[LDA on r²SCAN+rVV10 geometries] freestanding (001)-oriented ZrO2 thin film 6 cation layers thick, cut from the ferroelectric orthorhombic Pca2_1 phase, polar axis c, 1×2 cell, with 2 × (OH⁻ added on the positive face and H⁺ added on the negative face), doped with 1 La for Zr and 1 interstitial H per 53 Å² cell, dopants in the outermost cation layer at the polarization's positive face (remark: not checked against measurements; sensitive to the arrangement of H): change in vacuum-level discontinuity on dopant incorporation (surface with positive polarization charge minus surface with negative polarization charge) = -0.33 eV